Simulation summary

BiScO3 in C2/c was studied in r2SCAN meta-GGA, where its ω_max equals 662 cm⁻¹, its mean vibrational frequency equals 307 cm⁻¹, its Debye temp. (from avg. phonon frequency) equals 588 K, its maximum phonon gap equals 30 cm⁻¹, its energy of zero-point lattice vibrations equals 57.0 meV per atom and its specific heat at constant volume at 298 K equals 0.335 J/g·K.
rhombohedral K2Hf3OF12 in R-3m, no. 166 was studied in r2SCAN meta-GGA, where its ω_max equals 701 cm⁻¹, its highest zone-centre LO frequency equals 700 cm⁻¹, its mean vibrational frequency equals 282 cm⁻¹, its Debye temp. (from avg. phonon frequency) equals 542 K, its maximum phonon gap equals 100 cm⁻¹ and its energy of zero-point lattice vibrations equals 52.5 meV per atom.
Within r2SCAN meta-GGA, tetragonal BaPd2P2 (barium palladium phosphide) in P4/mmm, no. 123 is found to have an ω_max of 351 cm⁻¹, a mean vibrational frequency of 158 cm⁻¹, a Debye temp. (from avg. phonon frequency) of 302 K, a maximum phonon gap of 14 cm⁻¹, an energy of zero-point lattice vibrations of 29.3 meV per atom and a specific heat at constant volume at 298 K of 0.284 J/g·K.
Within r2SCAN meta-GGA, tetragonal Sm2BiO2 (samarium bismuth oxide) in I4/mmm, no. 139 (remark: has imaginary modes; may be too low, without LO-TO splitting) is found to have an ω_max of 583 cm⁻¹.
Within r2SCAN meta-GGA, cubic ZnIr2S4 (zinc iridium sulfide) in Fd-3m, no. 227 is found to have an ω_max of 406 cm⁻¹, a mean vibrational frequency of 252 cm⁻¹, a Debye temp. (from avg. phonon frequency) of 483 K, a maximum phonon gap of 62 cm⁻¹, an energy of zero-point lattice vibrations of 46.8 meV per atom and a specific heat at constant volume at 298 K of 0.263 J/g·K.
rock-salt CdS in Fm-3m was studied in r2SCAN meta-GGA, where its ω_max equals 278 cm⁻¹, its highest zone-centre LO frequency equals 268 cm⁻¹, its mean vibrational frequency equals 142 cm⁻¹, its Debye temp. (from avg. phonon frequency) equals 272 K, its maximum phonon gap equals 0 cm⁻¹ and its energy of zero-point lattice vibrations equals 26.4 meV per atom. Experiment gives CdS (hexagonal, P63mc) a Debye temperature of 215 K. Experiment gives CdS (wurtzite, P63mc) a zone-centre LO phonon of 307 cm⁻¹ (E1, Raman spectroscopy).
Within r2SCAN meta-GGA, monoclinic Ba5Zn2(BO3)4F2 in C2/c, no. 15 is found to have an ω_max of 1373 cm⁻¹, a highest zone-centre LO frequency of 1373 cm⁻¹, a mean vibrational frequency of 413 cm⁻¹, a Debye temp. (from avg. phonon frequency) of 793 K, a maximum phonon gap of 258 cm⁻¹ and an energy of zero-point lattice vibrations of 76.9 meV per atom.
Within r2SCAN meta-GGA, rhombohedral Ca2BiInO6 (calcium bismuth indium oxide) in R-3, no. 148 is found to have an ω_max of 668 cm⁻¹, a highest zone-centre LO frequency of 659 cm⁻¹, a mean vibrational frequency of 302 cm⁻¹, a Debye temp. (from avg. phonon frequency) of 579 K, a maximum phonon gap of 49 cm⁻¹ and an energy of zero-point lattice vibrations of 56.1 meV per atom.
orthorhombic potassium monophosphide (KP) in P212121, no. 19 was studied in r²SCAN+rVV10, where its ω_max equals 379 cm⁻¹, its highest zone-centre LO frequency equals 374 cm⁻¹, its mean vibrational frequency equals 176 cm⁻¹, its Debye temp. (from avg. phonon frequency) equals 337 K, its maximum phonon gap equals 53 cm⁻¹ and its energy of zero-point lattice vibrations equals 32.7 meV per atom.
Within r²SCAN+U, orthorhombic Ba4FeTaO8 (barium iron tantalum oxide) in Cmmm, no. 65 is found to have an ω_max of 771 cm⁻¹, a mean vibrational frequency of 267 cm⁻¹, a Debye temp. (from avg. phonon frequency) of 511 K, a maximum phonon gap of 61 cm⁻¹, an energy of zero-point lattice vibrations of 49.6 meV per atom and a specific heat at constant volume at 298 K of 0.324 J/g·K.
VW3Se8 in P-6m2 was studied in r²SCAN+rVV10 (remark: may be too low, without LO-TO splitting), where its ω_max equals 361 cm⁻¹.
Within r2SCAN meta-GGA, tetragonal germania (GeO2) in I-42d, no. 122 is found to have an ω_max of 956 cm⁻¹, a highest zone-centre LO frequency of 956 cm⁻¹, a mean vibrational frequency of 429 cm⁻¹, a Debye temp. (from avg. phonon frequency) of 823 K, a maximum phonon gap of 235 cm⁻¹ and an energy of zero-point lattice vibrations of 79.8 meV per atom. In experiments on GeO2 (tetragonal, P42/mnm), the Debye temperature is 870 K.
Within r2SCAN meta-GGA, rhombohedral NaMg3Al6Si6O18(BO3)3(OH)4 in R3m, no. 160 is found to have an ω_max of 3953 cm⁻¹, a mean vibrational frequency of 619 cm⁻¹, a Debye temp. (from avg. phonon frequency) of 1188 K, a maximum phonon gap of 2319 cm⁻¹, an energy of zero-point lattice vibrations of 115.2 meV per atom and a specific heat at constant volume at 298 K of 0.837 J/g·K.
Within r2SCAN meta-GGA, monoclinic Zr2O(AsO4)2 in C2/m, no. 12 is found to have an ω_max of 1022 cm⁻¹, a highest zone-centre LO frequency of 1018 cm⁻¹, a mean vibrational frequency of 404 cm⁻¹, a Debye temp. (from avg. phonon frequency) of 775 K, a maximum phonon gap of 97 cm⁻¹ and an energy of zero-point lattice vibrations of 75.1 meV per atom.
Within r²SCAN+rVV10, monoclinic HgGeSe in P21/m, no. 11 is found to have an ω_max of 212 cm⁻¹.
Within r2SCAN meta-GGA, monoclinic Cu2HgSiSe3S in Cm, no. 8 is found to have an ω_max of 481 cm⁻¹, a highest zone-centre LO frequency of 481 cm⁻¹, a mean vibrational frequency of 172 cm⁻¹, a Debye temp. (from avg. phonon frequency) of 330 K, a maximum phonon gap of 87 cm⁻¹ and an energy of zero-point lattice vibrations of 32.0 meV per atom.
α-quartz-type aluminium phosphate was studied in r2SCAN meta-GGA, where its ω_max equals 1245 cm⁻¹, its highest zone-centre LO frequency equals 1245 cm⁻¹, its mean vibrational frequency equals 551 cm⁻¹, its Debye temp. (from avg. phonon frequency) equals 1057 K, its maximum phonon gap equals 317 cm⁻¹ and its energy of zero-point lattice vibrations equals 102.5 meV per atom. In experiments on it, the Debye temperature is 492.5 K (α-quartz type, 298 K, from elastic constants, ultrasonic pulse).
Within r²SCAN+rVV10, Ba3AlP3 in Cmce is found to have an ω_max of 410 cm⁻¹, a highest zone-centre LO frequency of 410 cm⁻¹, a mean vibrational frequency of 166 cm⁻¹, a Debye temp. (from avg. phonon frequency) of 319 K, a maximum phonon gap of 46 cm⁻¹ and an energy of zero-point lattice vibrations of 30.9 meV per atom.
Within r²SCAN+U, monoclinic Sr6NiRu2O12 (strontium nickel ruthenium oxide) in C2/m, no. 12 is found to have an ω_max of 789 cm⁻¹, a highest zone-centre LO frequency of 789 cm⁻¹, a mean vibrational frequency of 296 cm⁻¹, a Debye temp. (from avg. phonon frequency) of 569 K, a maximum phonon gap of 18 cm⁻¹ and an energy of zero-point lattice vibrations of 55.1 meV per atom.
Within r²SCAN+U, rhombohedral Mg2FeRuO6 (magnesium iron ruthenium oxide) in R3, no. 146 is found to have an ω_max of 726 cm⁻¹, a highest zone-centre LO frequency of 716 cm⁻¹, a mean vibrational frequency of 388 cm⁻¹, a Debye temp. (from avg. phonon frequency) of 744 K, a maximum phonon gap of 54 cm⁻¹ and an energy of zero-point lattice vibrations of 72.1 meV per atom.
Within r²SCAN+U, rhombohedral perovskite LaNiO3 (remark: may be too low, without LO-TO splitting) is found to have an ω_max of 587 cm⁻¹.
Within r2SCAN meta-GGA, orthorhombic K2CdO2 (potassium cadmium oxide) in Pbcn, no. 60 is found to have an ω_max of 478 cm⁻¹, a highest zone-centre LO frequency of 478 cm⁻¹, a mean vibrational frequency of 201 cm⁻¹, a Debye temp. (from avg. phonon frequency) of 386 K, a maximum phonon gap of 15 cm⁻¹ and an energy of zero-point lattice vibrations of 37.4 meV per atom.
rhombohedral Ag3AuS2 (silver gold sulfide) in R32, no. 155 was studied in r2SCAN meta-GGA, where its ω_max equals 354 cm⁻¹ and its highest zone-centre LO frequency equals 353 cm⁻¹.
Within r2SCAN meta-GGA, La3CuO2S3 in Pnma is found to have an ω_max of 498 cm⁻¹, a highest zone-centre LO frequency of 498 cm⁻¹, a mean vibrational frequency of 209 cm⁻¹, a Debye temp. (from avg. phonon frequency) of 401 K, a maximum phonon gap of 0 cm⁻¹ and an energy of zero-point lattice vibrations of 38.8 meV per atom.
Zn2Ti3O8 in P4332 was studied in r2SCAN meta-GGA, where its ω_max equals 792 cm⁻¹, its highest zone-centre LO frequency equals 790 cm⁻¹, its mean vibrational frequency equals 379 cm⁻¹, its Debye temp. (from avg. phonon frequency) equals 727 K, its maximum phonon gap equals 29 cm⁻¹ and its energy of zero-point lattice vibrations equals 70.5 meV per atom.
Within r²SCAN+U, orthorhombic Mg2NiO4 (magnesium nickel oxide) in Imma, no. 74 is found to have an ω_max of 758 cm⁻¹, a highest zone-centre LO frequency of 758 cm⁻¹, a mean vibrational frequency of 431 cm⁻¹, a Debye temp. (from avg. phonon frequency) of 826 K, a maximum phonon gap of 0 cm⁻¹ and an energy of zero-point lattice vibrations of 80.1 meV per atom.
Within r2SCAN meta-GGA, La2Mo3O12 in C2/c is found to have an ω_max of 952 cm⁻¹, a highest zone-centre LO frequency of 952 cm⁻¹, a mean vibrational frequency of 367 cm⁻¹, a Debye temp. (from avg. phonon frequency) of 703 K, a maximum phonon gap of 291 cm⁻¹ and an energy of zero-point lattice vibrations of 68.2 meV per atom.
Within r2SCAN meta-GGA, cubic NdPd3S4 (neodymium palladium sulfide) in Pm-3n, no. 223 is found to have an ω_max of 353 cm⁻¹, a mean vibrational frequency of 196 cm⁻¹, a Debye temp. (from avg. phonon frequency) of 376 K, a maximum phonon gap of 7 cm⁻¹, an energy of zero-point lattice vibrations of 36.4 meV per atom and a specific heat at constant volume at 298 K of 0.308 J/g·K.
Within r2SCAN meta-GGA, rhombohedral CoAuS2 (cobalt gold sulfide) in R-3m, no. 166 is found to have an ω_max of 439 cm⁻¹, a mean vibrational frequency of 255 cm⁻¹, a Debye temp. (from avg. phonon frequency) of 489 K, a maximum phonon gap of 0 cm⁻¹, an energy of zero-point lattice vibrations of 47.4 meV per atom and a specific heat at constant volume at 298 K of 0.268 J/g·K.
Within r2SCAN meta-GGA, monoclinic K3Gd(PO4)2 in P21/m, no. 11 is found to have an ω_max of 1123 cm⁻¹, a highest zone-centre LO frequency of 1123 cm⁻¹, a mean vibrational frequency of 404 cm⁻¹, a Debye temp. (from avg. phonon frequency) of 774 K, a maximum phonon gap of 322 cm⁻¹ and an energy of zero-point lattice vibrations of 75.1 meV per atom.
monoclinic AuAsSe in Cm, no. 8 was studied in r²SCAN+rVV10, where its ω_max equals 252 cm⁻¹, its mean vibrational frequency equals 138 cm⁻¹, its Debye temp. (from avg. phonon frequency) equals 265 K, its maximum phonon gap equals 20 cm⁻¹, its energy of zero-point lattice vibrations equals 25.7 meV per atom and its specific heat at constant volume at 298 K equals 0.204 J/g·K.
Within r2SCAN meta-GGA, tetragonal silver gallium oxide (AgGaO2) in I-42d, no. 122 is found to have an ω_max of 751 cm⁻¹, a mean vibrational frequency of 299 cm⁻¹, a Debye temp. (from avg. phonon frequency) of 574 K, a maximum phonon gap of 146 cm⁻¹, an energy of zero-point lattice vibrations of 55.7 meV per atom and a specific heat at constant volume at 298 K of 0.384 J/g·K.